| formula | space group | system | theory | remark | result |
|---|---|---|---|---|---|
| monoclinic AlY4LaO9 | Cm, monoclinic | - | SCAN | doubtful | directionally averaged hole effective mass (harmonic mean) 1.935 m₀ |
| hexagonal GaAlMg4O7 | P63/mmc, hexagonal | - | MGGAC | - | directionally averaged hole effective mass (harmonic mean) 5.848 m₀ |
| In3Ga2P2As3 | Cm | - | EV93 | - | directionally averaged hole effective mass (harmonic mean) 0.140 m₀ |
| Bi4Se7S | Cm | -2.4% uniaxial strain along [010], other dimensions held | r²SCAN+D3(BJ) | - | directionally averaged hole effective mass (harmonic mean) 0.259 m₀; elastic strain energy 3.886 meV/atom; axial stress under uniaxial loading (tensile positive) -1.867 GPa |